Computed values

formula	space group	system	functional	remark	result
single nickel adatom on aluminum (111) subjected to 1.5% in-plane biaxial compression	-	-	transition-state theory on PBEsol with r²SCAN+rVV10's prefactor	not checked against measurements; the prefactor is assumed, and may be tenfold off	atomic exchange rate per path, adatom with surface atom, at 25 °C 14000 s⁻¹; atomic exchange rate per path, adatom with surface atom, at 100 °C 650000 s⁻¹; atomic exchange rate per path, adatom with surface atom, at 250 °C 5.2e+07 s⁻¹; atomic exchange rate per path, adatom with surface atom, at 400 °C 5.9e+08 s⁻¹
amorphous SiO2 with 1.4 free OH per nm²	-	reaction Si* + 2 Al(C2H5)3(g) → [2 Al in Si's place, with 2 C2H5 adsorbed]* + Si(C2H5)4(g) at a top Si atom (originally bonded to 4 O), 1.45 nm² cell	rev-vdW-DF2//r²SCAN+rVV10	not checked against measurements; a state may be metastable; another Si also takes a fifth neighbour, which the equation doesn't show; one patch of a glass that a learned potential made; the site is in a strained three-membered ring; the surface is metastable, as it has a lower form	reaction energy of the conversion -5.08 eV
a single Co adatom on Re(0001)	-	-	r²SCAN+rVV10	this method missed its lab check on barriers	Ea for hopping along the fast-diffusion direction 0.205 eV
beta-Ga2O3	C2/m	Zn on Ga's site next to interstitial H, on the Ga site with 4 O neighbours at a mean 1.84 Å, net spin 1 μB at charge +1 and 0 μB at charge 0	HISS	the host also self-traps holes; such values missed their lab check	vertical hole photoionization energy of the defect in charge state +1 2.72 eV
zinc oxide	-	N_O center, 1 × 10^20 defects per cm^3, each with charge +1 and 2 unpaired electrons, no scattering by free carriers, mean over crystal directions	HSE06 (partly with r²SCAN force constants) + T-matrix and Boltzmann transport	the same calculation in r2SCAN missed its lab check on dopants that give free carriers; the defect's scattering is probably a little low; leaves out scattering by the defect's spin or reorientation; from a small supercell, whose images affect the defect strongly	300 K lattice thermal conductivity with phonon MFPs boundary-limited to 20 nm 8.68 W m⁻¹ K⁻¹; 300 K lattice thermal conductivity with phonon MFPs boundary-limited to 100 nm 14.0 W m⁻¹ K⁻¹; 300 K lattice thermal conductivity with phonon MFPs boundary-limited to 1000 nm 18.8 W m⁻¹ K⁻¹
ordered Hf0.5Zr0.5O2	Pc	La_Zr–v_O pair, polar orthorhombic phase, Hf and Zr in alternate (001) planes, charge 0, spin 1/2, on the O site with 1 Hf and 2 Zr at a mean 2.11 Å, about C1 symmetry, nucleus: O with 2 Zr at 2.11 to 2.34 Å and 2 Hf at 2.16 to 2.20 Å, 2.2 Å from the atom with the most spin	HSE06 hybrid DFT	-	smallest-magnitude principal value of the ¹⁷O hyperfine tensor -9.20 MHz; principal component of A(¹⁷O) with the second-largest magnitude -9.43 MHz; largest-magnitude principal value of the ¹⁷O hyperfine tensor -25.1 MHz; core-polarization contribution to the ¹⁷O isotropic hyperfine coupling constant 3.40 MHz
boron nitride	F-43m	Si_B–Si_B pair, charge 0, atom: B with 4 N at 1.57 to 1.58 Å, 2.4 Å from the defect	HSE06 ΔSCF on r²SCAN geometries	such values missed their lab check, which had only other elements	B 1s core-level shift relative to the perfect crystal 0.23 eV
SnSSe(Se-Sn-S)/SnSe2, halfway between AbC AcB and AbC BaC, SnSSe on top and its atoms listed from the bottom	-	stacking written from the bottom layer up, anion sites capitalized, lattice mismatch fully accommodated by strain	DFT-LDA	not checked against measurements	total energy relative to the AbC AcB stacking 33.49 meV per unit cell; interlayer gap Δz between the interfacial atomic planes 2.951 Å; potential step ΔV (upper minus lower vacuum) -290.2 mV
amorphous In-Ga-Zn oxide (In:Ga:Zn = 3:2:1)	-	In atom (bonded to 5 O; to 6 O without the defect; 3.64 Å from the defect) at interstitial H (charge +1; as a hydroxyl; nearest metals Ga at 2.5 Å, In at 2.7 Å, Zn at 2.8 Å, Ga at 3.1 Å and In at 3.1 Å)	LAK on r²SCAN geometries	such values missed their lab check, which had only other elements; a learned potential made the glass; includes a lasting rearrangement of the glass	¹¹⁵In nuclear quadrupole coupling constant (C_Q) -329 MHz
interstitial H in amorphous In-Ti oxide (In:Ti = 5:1)	-	charge -1, as a hydroxyl whose O is bonded to In at 2.23 Å, In at 2.34 Å, In at 2.38 Å, with the next O 1.85 Å from H	r2SCAN meta-GGA	a learned potential made the glass; this method's wavenumbers just missed their lab check	harmonic O-H stretching frequency 3450 cm⁻¹; O–H distance 0.980 Å; Bader charge on H 0.60 e
Hf(NH2)Cl + H → Hf(NH2) + HCl reaction with all species adsorbed on Hf/N-terminated HfN(100)	-	-	harmonic transition-state theory on rev-vdW-DF2	this method missed its lab check on barriers; the saddle is only one stage's, and another may be higher; freeing the products takes more than this barrier; DFT didn't follow the whole path; a reactant or product has no intact minimum	log10(kf/s⁻¹) at 200 °C, per site at unit coverages -25.8; log10(kf/s⁻¹) at 300 °C, per site at unit coverages -18.9; log10(kf/s⁻¹) at 400 °C, per site at unit coverages -14.0
missing oxygen atom near the interface of o-HfO2(100) on a-Al2O3	-	at a depth of 1.0 Å in amorphous Al2O3 from interface 2, with 2 Al and 1 Hf nearest neighbors	HSE06 hybrid DFT	one site in one model; a lower structure may be missing; this method missed its lab check	spacing of the (q/q−1) and (q+1/q) charge transition levels, U_eff = ε(q/q−1) − ε(q+1/q), at q = +1 0.37 eV
amorphous multicomponent oxide with In, Ga and Zn cations in a mole ratio of 5:1:6	-	In atom (bonded to 6 O; 3.90 Å from the defect) at an O vacancy holding one H (charge -1; as H on metal; the missing O was bonded to 1 In and 2 Zn; nearest metals Zn at 1.9 Å, Zn at 2.0 Å, In at 2.4 Å, In at 2.7 Å and Zn at 2.8 Å)	LAK on r²SCAN geometries	such values missed their lab check, which had only other elements; a learned potential made the glass; metals trap two of the electrons, and in HSE06 such forms are almost never as stable as charge +1	¹¹⁵In nuclear quadrupole coupling constant (C_Q) 64 MHz
amorphous InGaZnO4 with 6.9 OH/nm²	-	loss peak (mostly the O-H stretch of hydrogen-bonded OH bonded to Ga and In) in the infrared difference spectrum (after less before, reacting groups only, field normal to the surface, 20 cm-1 line width) of the step O-H* + O-WF5* → (O)2WF4* + HF (earlier: WF6 binds at O-H and loses F as HF), lateral cell size 1.2 nm²	r²SCAN+rVV10	not checked against measurements; one small patch, and a learned potential made the glass; the product may have lower forms	per-cell reduction in infrared intensity IIR, from peak height as a single-line equivalent 15 km/mol
WH(O)2Cl + AlH3 → WH2(O)2 + AlH2Cl TS (ligand exchange, gas phase)	-	step 1 of 2 along the singlet reaction coordinate	ωB97X-D3(BJ)	-	d(Al–Cl) for the bond formed by the reaction 3.91 Å; MBO of the Al–Cl bond that forms in the reaction 0.00
Cu(111) (clean surface)	-	C atom (bonded to 3 H and O) of intact adsorbed OCH3, surface coverage 1.14 nm⁻²	RPBE ΔSCF on r²SCAN+rVV10 geometries	-	C 1s BE (vs. EF, one-point calibration to experiment) 285.82 eV
amorphous InZnO_x (In/Zn = 5/1)	-	O atom (bonded to 3 In and 1 Zn at 1.98 to 2.35 Å), quenched, defect-free, sample ID 5	LAK on r²SCAN geometries	such values missed their lab check; a learned potential made the glass	¹⁷O QCC (C_Q) -2.66 MHz
Cl on O's site in amorphous Ga-Zn oxide (Ga:Zn = 1:1)	-	Fermi level at the conduction band minimum, against ½Cl2 and ½O2	DD-PBE0	a learned potential made the glass; not checked against measurements	standard deviation of the site-dependent formation energy for the charge state q = +1 0.33 eV
sandwich of non-crystalline HfO2 between TiN(111) slabs (oxygen content raised by 5.2 atoms per nm²)	-	O atom (bonded to 2 Hf at 2.19 to 2.29 Å and 3 Ti at 2.21 to 2.38 Å; 1.4 Å outside the electrode's outer plane) in a stack	LAK ΔSCF on r²SCAN geometries	atoms' shifts narrowly missed their lab check; one small model of the interface; the stack has a lower, rebuilt form; the shift's zero is unsure by a few tenths of an eV	ΔBE(O 1s) vs. the mean in amorphous HfO2 at 3–5.5 Å from the metal -0.18 eV
gaseous AuO	-	name: gold monoxide	G0W0@ωB97X-D3(BJ)//ωB97X-D3(BJ)	not checked against measurements	binding energy of occupied level 1, counted from the highest, with levels of like energy grouped 9.8 eV; binding energy of occupied level 2, counted from the highest, with levels of like energy grouped 10.2 eV; binding energy of occupied level 3, counted from the highest, with levels of like energy grouped 10.5 eV; binding energy of occupied level 4, counted from the highest, with levels of like energy grouped 10.5 eV; binding energy of occupied level 5, counted from the highest, with levels of like energy grouped 11.4 eV; binding energy of occupied level 6, counted from the highest, with levels of like energy grouped 12.1 eV
Al(hfac)(CH3) adsorbed on Al/Cu-terminated θ-CuAl2(101)	-	hfac: hexafluoroacetylacetonate	optB88-vdW//rev-vdW-DF2	the same calculation in rev-vdW-DF2 missed its lab check	formation energy relative to Al(s), CH4(g), H2O(g), HF(g) and H2(g) 6.13 eV
amorphous multicomponent oxide with In, Ga and Zn cations in a mole ratio of 1:4:1	-	O atom (neighbours Ga at 1.86 Å (which has 4 O), Ga at 1.96 Å (3 O), In at 2.14 Å (6 O); 2.28 Å from the defect) at an O vacancy (charge 0; the missing O was bonded to 3 Ga; nearest metals Ga at 1.2 Å, Ga at 1.7 Å, Ga at 3.0 Å, Zn at 3.1 Å and Ga at 3.5 Å)	r2SCAN meta-GGA	not checked against measurements; a learned potential made the glass; with the core hole its sign may differ	ΔEB(O 1s, initial state) with respect to the pristine-film O average 0.41 eV; O 1s binding energy shift in the initial-state approximation, relative to the same atom without the defect 0.29 eV
bare (0001)-oriented β-Si3N4 surface	-	O atom (bonded to C; one of 3 alike) of intact adsorbed W(CO)6, surface coverage 0.67 nm⁻²	r²SCAN ΔSCF on r²SCAN+rVV10 geometries	its lab check passed, but had no case like this; the surface is metastable, as it has a lower form	O 1s binding energy (referenced to the vacuum level of the adsorbate-free surface, calibrated to one measured line) 536.76 eV
RuAl/ZrO2/RuAl capacitor (polar Pca2_1 (001) film, (110) electrodes, short-circuited)	-	8 cation planes thick, CsCl-type RuAl strained to fit the film, abrupt single-domain model, polarization counted from cubic fluorite, polarized from bottom to top, with one O moved from the film's outermost layer into the electrode at the top interface, one per 80 Å², neutral cell, planes counted from the interface that the polarization points away from	r²SCAN+rVV10	not checked against measurements	N(EF) in cation plane 1 0.061 per eV per cation; N(EF) in cation plane 2 0.0033 per eV per cation; N(EF) in cation plane 3 0.00025 per eV per cation; N(EF) in cation plane 4 1.9e-05 per eV per cation; N(EF) in cation plane 5 3.5e-05 per eV per cation; N(EF) in cation plane 6 0.00043 per eV per cation
HfSiO4	I41/amd	N on O's site next to P on Si's site, in its lowest form at each charge	r2SCAN meta-GGA	the supercell may bias an open shell's anisotropy; not checked against measurements	slope of defect formation energy vs. (001) biaxial tensile strain, charge state +1, Fermi level at VBM -36 meV/%; strain derivative of the defect formation energy for uniaxial stress along [100] (tensile strain positive), charge state +1, EF at the VBM, minimum over defect orientations -30 meV/%; max. dE_f/dε over orientations (uniaxial stress ∥ [100], tensile ε > 0, q = +1, EF = E_VBM) -4 meV/%
amorphous InGaO_x (In/Ga = 3/1)	-	O atom (bonded to 3 In and 1 Ga at 1.91 to 2.23 Å), quenched, defect-free, sample ID 5	LAK on r²SCAN geometries	such values missed their lab check; a learned potential made the glass	¹⁷O QCC (C_Q) -1.35 MHz
heavily Be-doped InAlP2 (P-4m2) with 6.25% substitution on the Al sublattice (6.8×10²⁰ cm⁻³)	-	ordered alloy, periodic dopants in charge state q = 0, undoped lattice parameters from r2SCAN, w/o SOC	r2SCAN meta-GGA	the same calculation in HSE06 missed its lab check	theoretical energy gap change of the dopant-free host with an equal number of holes in a homogeneous neutralizing background 0.028 eV; m*h,opt of the undoped host at matched carrier density with jellium compensation 0.666 m_0; unscreened ħω_p (undoped host, same hole concentration in jellium) 1.19 eV
gaseous Ru(acac)2	-	name: bis(acetylacetonato)ruthenium	G0W0@ωB97X-D3(BJ)//ωB97X-D3(BJ)	not checked against measurements	binding energy of occupied level 25, counted from the highest, with levels of like energy grouped 16.3 eV; binding energy of occupied level 26, counted from the highest, with levels of like energy grouped 16.6 eV; binding energy of occupied level 27, counted from the highest, with levels of like energy grouped 17.1 eV; binding energy of occupied level 28, counted from the highest, with levels of like energy grouped 17.9 eV; binding energy of occupied level 29, counted from the highest, with levels of like energy grouped 19.2 eV; binding energy of occupied level 30, counted from the highest, with levels of like energy grouped 22.5 eV
amorphous InGaO_x (In/Ga = 1/5)	-	Ga atom (bonded to 4 O; 3.87 Å from the defect) (the lower in coupling of 2 such) at an O vacancy (charge +2; the missing O was bonded to 3 Ga; nearest metals Ga at 1.8 Å, Ga at 1.9 Å, Ga at 3.3 Å, Ga at 3.5 Å and Ga at 3.6 Å)	r2SCAN meta-GGA	such values missed their lab check; a learned potential made the glass; includes a lasting rearrangement of the glass	gallium-71 quadrupolar coupling C_Q -24.0 MHz; EFG asymmetry parameter η 0.47
Be-doped rock-salt CaO (1 Be replacing Ca in 16 formula units)	-	unstressed R3m cell, pseudocubic setting a ≤ b ≤ c, monodomain, constant strain, 0 K	GGA-PBEsol	not checked against measurements	relative permittivity εr in the c direction from the D–E chord between ±1 MV/cm 14.6; induced polarization ΔPc (E ∥ c, 1 MV/cm) 1.20 μC/cm²; Wst (1 MV/cm, E ∥ c) 0.60 J/cm³
ordered Mg0.125Zn0.875Se	F-43m	Ag_Mg center, alloy with ordered site occupancies	DD-RSH-CAM	a lower state may be missing; this method missed its lab check on levels	emission linewidth at 300 K for electron capture by the 0 charge state 0.25 eV
unmodified nickel (111)	-	ordered monolayer of the thiol C11H24S (R-SH → RS* + ½ H2, R = undecyl), packing density 5.5 molecules/nm², 2 per supercell	optB88-vdW on rev-vdW-DF2 geometries	not checked against measurements; uncertain by about 0.2 μB	Δμ_spin of the ferromagnetic slab (coated − uncoated) -0.3 μB per molecule